Calculated properties

adsorbate-free Cu(100) surface, ordered monolayer of the thiol C11H22S (R-SH → RS* + ½ H2, R = undec-10-enyl), 3.94 molecules/nm², 1 per cell
functional: optB88-vdW on rev-vdW-DF2 geometries
remark: not checked against measurements; noisy by about 0.05 eV
bare-surface work function Φ_0: 4.84 eV